Calculated properties

Q: What does RPBE at r2SCAN's lattice give for interstitial P (P(i)) in InP (indium phosphide) (+3 charge state, T_d symmetry) (remark: further local modes may be missing; may depend on the cell's size and k-points)?
A: The ⟨d(P–P)⟩ over 4 P neighbors of the defect P is 2.389 Å.